Q: What does r2SCAN+rVV10 give for a nitrogen adatom on iridium (100)?
A: The shortest adatom–Ir bond length at the global-minimum site is 2.09 Å, the h_ad at the global-minimum site (zero at the clean surface's outermost atom) is 0.93 Å, the net Bader charge at the lowest-energy adsorption site is -0.86 e and the magnitude of the Hirshfeld atomic spin population N↑ − N↓ of the adatom at the minimum-energy site is 0.00 μ_B.